Simulation summary

tetragonal AgIn₄Ni (P4/mmm, no. 123) by r2SCAN+rVV10 => density of states within about 0.2 eV of the Fermi level 0.352 states/eV per atom
Ba2N2I (C2/c) by DFT (PBEsol) => density of states within about 0.2 eV of the Fermi level 0.449 states/eV per atom
Ru2Si (Fm-3m) by HSE06 hybrid DFT => density of states within about 0.2 eV of the Fermi level 0.799 states/eV per atom, mean Fermi velocity 6.537 10⁵ m/s
RuCu3 (Pmmm), on the lattice of RuIr3 by r2SCAN meta-GGA => density of states within about 0.2 eV of the Fermi level 0.910 states/eV per atom, mean Fermi velocity 3.213 10⁵ m/s, Drude plasma energy (mean over directions) 4.878 eV, resistivity times mean free path, ρλ (mean over directions) 8.800 10⁻¹⁶ Ω m²
tetragonal NbPt (P4/mmm, no. 123) by WC => density of states within about 0.2 eV of the Fermi level 0.586 states/eV per atom, mean Fermi velocity 6.246 10⁵ m/s
tetragonal dinickel boride (I4/mcm, no. 140), at 8 GPa by HSE06 hybrid DFT => density of states within about 0.2 eV of the Fermi level 0.368 states/eV per atom
tetragonal FeHfRh₂ (P4/mmm, no. 123) by SCAN (remark: not the ground state) => density of states within about 0.2 eV of the Fermi level 0.617 states/eV per atom, mean Fermi velocity 3.625 10⁵ m/s, spin polarisation near the Fermi level -81.55 %, largest spin moment on one atom 3.294 μB
orthorhombic Al₂PtRu (Pmmm, no. 47) by optB88-vdW => density of states within about 0.2 eV of the Fermi level 0.216 states/eV per atom, mean Fermi velocity 7.787 10⁵ m/s